Calculated properties

| formula | system | method | remark | isotropic hyperfine constant A_iso of ¹¹⁵In [MHz] | principal hyperfine parameter Aii of ¹¹⁵In (smallest in magnitude) [MHz] | ¹¹⁵In hyperfine interaction along the principal axis of second-strongest coupling [MHz] | principal ¹¹⁵In hyperfine coupling constant of greatest magnitude [MHz] |
|---|---|---|---|---|---|---|---|
| amorphous In-Ga-Zn-O (In:Ga:Zn = 1:3:2) | In atom (neighbours O at 2.00, 2.05, 2.06 and 2.07 Å; nearest metal Zn at 2.79 Å; 4.63 Å from the defect) at an O vacancy (charge +1; the missing O was bonded to 2 In and 2 Zn; nearest metals In at 2.0 Å, Zn at 2.1 Å, Zn at 2.3 Å, In at 2.8 Å and Zn at 3.2 Å) | LAK on r2SCAN geometries | not checked against measurements; a learned potential made the glass; the isotropic part lacks core polarization; this form is never the stable one in HSE06 | 40.5 | 38.9 | 39.1 | 43.6 |
| amorphous In-Ga-Zn-O (In:Ga:Zn = 2:3:1) | In atom (neighbours O at 2.10, 2.16, 2.20 and 2.32 Å; nearest metal Ga at 3.02 Å; 2.14 Å from the defect) with the most spin in its sphere at an O vacancy (charge +1; the missing O was bonded to 1 In, 1 Ga and 1 Zn; nearest metals Ga at 1.7 Å, Zn at 2.0 Å, In at 2.1 Å, In at 3.2 Å and Zn at 3.5 Å) | r2SCAN | not checked against measurements; a learned potential made the glass; this method's Ga and In couplings were 30 to 70% too small in two measured radicals; the isotropic part lacks core polarization; this form is never the stable one in HSE06 | 5402 | 5304 | 5305 | 5598 |
| amorphous InGaZnO4 (cooled at 3 K/ps) | In atom (neighbours O at 2.10, 2.16, 2.19, 2.25, 2.25 and 2.43 Å; nearest metal In at 3.10 Å; 2.49 Å from the defect) at interstitial H (charge 0; as H on metal; nearest metals Zn at 1.8 Å, Zn at 1.9 Å, In at 2.5 Å, Ga at 2.8 Å and Zn at 3.4 Å) | LAK on r2SCAN geometries | a learned potential made the glass; the structure isn't a minimum in HSE06; the isotropic part lacks core polarization; this form is never the stable one in HSE06 | -78.0 | -76.7 | -77.3 | -80.0 |
| amorphous In-Ga-Zn-O (In:Ga:Zn = 2:1:2) | In atom (neighbours O at 2.08, 2.09, 2.11, 2.28 and 2.31 Å; nearest metal Ga at 3.06 Å; 3.32 Å from the defect) at interstitial H (charge 0; as H on metal; nearest metals Zn at 1.7 Å, Zn at 2.8 Å, Ga at 2.9 Å, In at 3.2 Å and In at 3.3 Å) | HSE06 on r2SCAN geometries | a learned potential made the glass; the structure isn't a minimum in HSE06; this method's Ga and In couplings were 30 to 70% too small in two measured radicals; the isotropic part lacks core polarization; this form is never the stable one in HSE06 | -17.1 | -16.9 | -17.1 | -17.3 |
| amorphous In-Ga-Zn-O (In:Ga:Zn = 2:1:1) | In atom (neighbours O at 2.04, 2.12, 2.18, 2.27 and 2.27 Å; nearest metal Ga at 3.03 Å; 2.42 Å from the defect) at an O vacancy (charge +1; the missing O was bonded to 2 In and 1 Ga; nearest metals Ga at 1.8 Å, In at 2.1 Å, In at 2.4 Å, In at 2.8 Å and Ga at 3.4 Å) | r2SCAN | not checked against measurements; a learned potential made the glass; this method's Ga and In couplings were 30 to 70% too small in two measured radicals; the isotropic part lacks core polarization; this form is never the stable one in HSE06 | 88.1 | 83.9 | 84.9 | 95.4 |
| amorphous In-Ga oxide (In:Ga = 1:2) | In atom (neighbours O at 2.12, 2.13, 2.18, 2.21, 2.29 and 2.39 Å; nearest metal Ga at 3.25 Å; 4.34 Å from the defect) at interstitial H (charge 0; as H on metal; nearest metals Ga at 2.1 Å, Ga at 2.5 Å, In at 2.5 Å, Ga at 2.6 Å and Ga at 3.1 Å) | LAK on r2SCAN geometries | a learned potential made the glass; the isotropic part lacks core polarization; this form is never the stable one in HSE06 | 29.3 | 26.4 | 26.9 | 34.6 |
| amorphous In-Ga-Zn-O (In:Ga:Zn = 1:1:2) | In atom (neighbours O at 2.07, 2.07 and 2.12 Å; nearest metal Zn at 2.99 Å; 3.38 Å from the defect) with the most spin in its sphere at an O vacancy holding one H (charge 0; as H on metal; the missing O was bonded to 3 In and 1 Zn; nearest metals Zn at 1.9 Å, In at 2.2 Å, In at 2.8 Å, In at 3.4 Å and Zn at 3.8 Å) | LAK on r2SCAN geometries | not checked against measurements; a learned potential made the glass; the isotropic part lacks core polarization; this form is never the stable one in HSE06 | 4078 | 3978 | 3984 | 4271 |